Computed values

Calculations on RuO₄ on the clean wurtzite ZnO(101̄0) surface (not dissociated, surface concentration 0.75E14 cm-2) with r²SCAN+rVV10 (remark: the gap nearly closes, so it's sensitive to the cell and method) yield a shortest O(adsorbate)-Zn(surface) bond length of 2.04 Å and a largest Δr(Ru–O) upon adsorption of 0.047 Å.
With HISS, we obtain for substitutional F on the O site in amorphous In-Zn-O (In:Zn = 2:1) (at an O site with original bond lengths of 2.09, 2.22 and 2.25 Å (In–O) and 2.47 Å (Zn–O)) (remark: a learned potential made the glass; not checked against measurements; one site in one model; includes a lasting rearrangement of the glass) a Fermi level, counted upwards from the conduction band minimum, at which the ion takes two electrons and parts into a neutral O vacancy and a distant ion (charge +1) of 0.23 eV.
With r²SCAN, we obtain for a Ga vacancy near the SiO₂/GaN(11̄00) interface (4.3 Å deep in GaN, measured from interface 2, 4-fold coordinated by N) (remark: one site in one model; the defect moves or rebonds away from this site; not converged with the cell's size; the same calculation in HSE06 missed its lab check) an effective correlation energy U for defect charge q = +3 of 1.07 eV, an effective correlation energy U for defect charge q = +2 of -0.19 eV and an effective correlation energy U for defect charge q = +1 of -0.29 eV.
Calculations on the breakup of surface-bound Al(CH₃)₃ into adsorbed Al(CH₃)₂ and CH₃ fragments on the (321) face of molybdenum already carrying 3.6 N(CH₃)₂ per square nanometer (periodic surface cell of 1.11 square nanometres) with rev-vdW-DF2 (remark: this method missed its lab check on clean surfaces' barriers; the layer rearranges into a higher form than its reference, and a lower one may exist; an adsorbed state may be short-lived; it may split as it lands) yield an activation energy from the adsorbed reactant of 0.05 eV.
Calculations on an N atom (in C4H13AlN; bonded to 3 C and Al) of the adsorbed product of the step O-H* + AlH3(NEtMe2) → O-AlH2(NEtMe2)* + H2 on hydroxylated alpha-phase Al₂O₃ (0001) with 15.3 × 10¹⁴ bridging OH groups per cm² (adsorbed at an areal density of 0.73/nm²) with r²SCAN ΔSCF on r²SCAN+rVV10 geometries (remark: its lab check passed, but had no case like this; the product may have lower forms) yield a N 1s core-level binding energy (CLBE, from the surface's pre-adsorption vacuum level, aligned to one measured peak) of 404.44 eV.
Calculations on a substitutional Os impurity at the Sn site in tetragonal rutile SnO₂ (charge +3, spin 1/2, about D2h symmetry, nucleus: Sn with 6 O at 2.05 to 2.12 Å, 5.87 Å from the atom with the most spin, mean of 4 alike) with HSE yield an integrated spin magnetization in the atom's Voronoi volume of 0.001 electrons and an integrated d spin density inside the atomic PAW sphere of 0.001 electrons.
With rev-vdW-DF2, we obtain for subsurface interstitial H under the N-terminated ε-TaN(101̄1) surface (8 H* per cell, areal density 9.5 nm⁻², weakest-binding one moved to its minimum-energy site in the first 2.15 Å under the surface, other H* staying adsorbed) (remark: this method missed its lab check on pure metals) a ΔE relative to on-surface H of 0.83 eV.
With r²SCAN+rVV10//rev-vdW-DF2, we obtain for the reaction AlH3(N(CH3)3)* → AlH2(N(CH3)3)* + H* on Ir(111) precovered with 3.1 acac per nm² (1.61 nm² cell, acac: acetylacetonate) (remark: the same calculation in rev-vdW-DF2 missed its lab check on clean surfaces' barriers; the layer has a lower arrangement that the search missed; the layer rearranges into a higher form than its reference, and a lower one may exist; the search may have missed a lower arrangement of the layer; any barrier to entering the layer is left out) a transition-state level on the energy profile, with the gas-phase reactant as zero of -3.81 eV.
With HSE06 ΔSCF on r²SCAN+rVV10 geometries, we obtain for a Si atom (bonded to 3 H and N, and to O of the surface) of intact adsorbed SiH3(NiPr2) on bare m-HfO₂(1̄11) surface (adsorbed at an areal density of 0.76/nm²) (remark: its lab check passed, but had no case like this; at best metastable, as a reacted form is lower) a Si 2p3/2 core-level binding energy (CLBE, from the surface's pre-adsorption vacuum level, aligned to one measured peak) of 105.78 eV.
With r²SCAN on r²SCAN+rVV10 geometries, we obtain for a C atom (bonded to 3 C) of intact adsorbed Sc(MeCp)3 on SiO₂(101) (α-cristobalite, single SiOH: 4.9 nm⁻²) (adsorbed at an areal density of 0.61/nm²) (remark: partly dissociated, with a bond stretched by over 18%) a Bader effective charge of carbon in the ground state of -0.06 e, a Bader charge on C in the core-hole state, including the charge of the hole of -1.24 e and a Bader electrons gained by the adsorbate upon core-hole creation (overestimates the charge transfer) of 0.08.
Calculations on a single Ga adatom on Si(100)-(2×1), with one H on each dimer atom with transition-state theory on r²SCAN+rVV10 (remark: this method missed its lab check on barriers; only a scale, as the barrier is under 3 kT) yield a surface-diffusion hop rate per path, lowest-barrier direction, 250 °C of 1.1e+11 s⁻¹ and a surface-diffusion hop rate per path, lowest-barrier direction, 400 °C of 2.1e+11 s⁻¹.
With RPBE//r²SCAN+rVV10, we obtain for the reaction Mn* + CH3CN(g) → Mn(CH3CN)* at a top Mn atom (originally bonded to 5 Cl) on MnCl₂ (101̄4) (in-plane supercell area: 1.58 nm2) (remark: not checked against measurements) a ΔE_uptake of the ligand of -0.34 eV.
With DD-r²SCAN, we obtain for a N–Ti defect pair (N_O–Ti_Mg) in periclase (MgO) (energetically preferred configuration in each charge state) (remark: not checked against measurements) a lowest principal elastic dipole moment at charge +1 and EF = Ev (positive sign: defect expands the lattice) of 3.0 eV, a median eigenvalue of Pij for q = +1 and EF = Ev (positive = lattice expansion) of 3.2 eV and a largest elastic dipole eigenvalue at charge +1, Fermi energy at the valence-band maximum (positive if the lattice expands) of 3.2 eV.
Calculations on a C–F defect pair (C_Si–F_C) in 4H-SiC (hk pair with h on the Si sublattice and k on the C sublattice, net magnetic moment 1 μB when the charge is +2 and 0 μB when it is +1) with r²SCAN (remark: may be a broken-symmetry spin state; such values missed their lab check) yield a reorganization energy in charge state +2, from the optimized geometry of charge state +1 of 0.45 eV and a reorganization energy in charge state +1, from the optimized geometry of charge state +2 of 0.37 eV.
Calculations on a vacancy–vacancy defect pair (V_O–V_O) in hexagonal GeO₂ (charge +2, atom: Ge with 4 O at 1.72 to 1.92 Å, part of the defect) with r²SCAN ΔSCF (remark: such values missed their lab check; an unsure alignment) yield a Ge 2p BE shift vs. pristine crystal of 1.50 eV and a Ge 2p initial-state CLS vs. defect-free bulk of 1.56 eV.
With rev-vdW-DF2, we obtain for the band of the Ga-O stretch of OH bonded to Ga (the lower in wavenumber of 2 such; one mode per cell) at the reacting site after the step O-ZrCl3* + H2O → O-ZrCl2(OH)* + HCl (earlier: ZrCl4 binds at O-H and loses Cl as HCl) on amorphous InGaZnO4 with 6.9 OH per nm² (1.2 nm² cell) (remark: such values missed their lab check in r2SCAN+rVV10; one small patch, and a learned potential made the glass; other bonds also changed, which the equation doesn't show; the product may have lower forms) a wave number (harmonic) of 604 cm-1.
Calculations on interstitial oxygen near the interfaces of a HfO₂/SiO₂ bilayer dielectric on Si(001) (2.7 Å into the amorphous SiO2 from interface 2, the first interface of SiO2 with HfO2, bonded to 2 Si at charge -1, bonded to 2 Si at charge -2) with TASK (remark: one site in one model; its rebonding leaves an atom further out short of a bond; not converged with the cell's size; the same calculation in HSE06 missed its lab check) yield an energy of the -1/-2 charge transition level above the valence-band maximum of silicon of 0.80 eV.
With r²SCAN+rVV10 on rescaled r²SCAN geometries, we obtain for I trapped at a vacancy of N in Ti2N in P42/mnm (I next to 8 Ti and 3 N, host Ti displaced off the lattice sites, including the vacancy's formation, I taken from HI with release of H2, removed N referred to the pure element) (remark: not checked against measurements) an E_sol (no ZPE) of 10.12 eV and a ZPE-corrected solution energy (ZPE from r2SCAN) of 10.15 eV.
With HSE06 on r²SCAN geometries, we obtain for an In atom (bonded to 5 O; 3.03 Å from the defect) at an O vacancy (charge +2; the missing O was bonded to 3 In; nearest metals In at 2.5 Å, In at 2.6 Å, In at 3.0 Å, Zn at 3.2 Å and Zn at 3.4 Å) in non-crystalline In–Ga–Zn oxide with [In]:[Ga]:[Zn] = 3:1:2 (remark: such values missed their lab check, which had only other elements; a learned potential made the glass) a quadrupole coupling constant C_Q of ¹¹⁵In of 463 MHz.
With ωB97M-V//r²SCAN+rVV10, we obtain for ZnEt2 adsorbed on GaN(0001), with H on three in four of the top Ga atoms (coverage 0.95 per nm², reacted: split into ZnC2H5 (on H) and C2H5 (on Ga), 1 Zn-C bond opened) (remark: not checked against measurements; the slab has an unscreened polarization field; other products may be lower) a ΔE_ads, reactive, from the gas phase (exothermic < 0) of -2.18 eV.
Calculations on a Mg–vacancy defect pair (Mg_Ga–V_As) in cubic GaAs (charge +2, atom: As with 3 Ga at 2.42 to 2.45 Å and 1 Mg at 2.49 Å, 2.5 Å from the defect) with r²SCAN ΔSCF (remark: such values missed their lab check; one k-point can split like atoms by about 0.3 eV) yield an As 3d BE shift vs. pristine crystal of 0.02 eV, an As 3d initial-state CLS vs. defect-free bulk of -0.06 eV and a final-state contribution to the As 3d core-level shift relative to the perfect crystal of 0.08 eV.
With GGA-PBEsol, we obtain for a random distribution of W on the Rh sublattice of Rh in No. 225 (5.8 defects per 100 lattice sites) a g(EF), electronic density of states per atom at the Fermi level of 1.1 states/(eV atom).
With harmonic transition-state theory on RPBE//rev-vdW-DF2, we obtain for the reaction Cu(P(CH3)3)(acac)* + O* → Cu(P(CH3)3)* + CH3C(O)2CHC(CH3)O* on Cu(111) (acac: acetylacetonate) (remark: the saddle is only one stage's, and another may be higher; DFT didn't follow the whole path) a common logarithm of the rate constant of the forward reaction in s⁻¹ per site, at 200 °C and unit coverages of -0.7, a common logarithm of the rate constant of the forward reaction in s⁻¹ per site, at 300 °C and unit coverages of 1.4, a common logarithm of the rate constant of the forward reaction in s⁻¹ per site, at 400 °C and unit coverages of 2.8 and a log10 of the reverse reaction rate per site in s⁻¹ at unit coverages and 300 °C of 8.8.
Calculations on the reaction N-H* + Si2Cl6 → N-Si(SiCl3)Cl2* + HCl (first ligand exchange; SiCl3 = trichlorosilyl) on NH₂/H-terminated AlN(101̄0) (one NH₂ per surface Al, one H per surface N) (computational cell spanning 0.93 nm^2) with RPBE//r²SCAN+rVV10 (remark: r2SCAN+rVV10 missed its lab check on barriers; the saddle may be that of another motion) yield a forward barrier, largest rise from a minimum to a saddle point of 0.34 eV, a ΔETS (vs. separated reactants) of 0.95 eV, a reverse activation energy (largest rise from a minimum to a saddle point) of 1.02 eV and an effective barrier with desorption included (largest climb from any state to a later one along the reaction path) of 0.95 eV.